First-principles data

LaO₃Y(112̄0) (space group P3m1, trigonal), thickness t = 3.8 Å by HSE06@PBE => computed bandgap energy 4.30 eV
hcp Y (space group P6₃/mmc, hexagonal), substitutional zirconium impurity, site fraction 1/36 by DFT (PBEsol) => density of states within about 0.4 eV of the Fermi energy 1.633 states/eV per atom
C₃GeSi₈ (space group Cm, monoclinic), neutral carbon-site vacancy (site 2 of 3), pure-element reservoirs, 36-atom supercell by PET-OMat-S (machine-learned potential) => formation enthalpy 0.99 eV
O₄SiTi (space group P321, trigonal), substitutional boron on the silicon site, site fraction 1/6 by MACE-MPA-0 (machine-learned potential) => substitutional energy 3.66 eV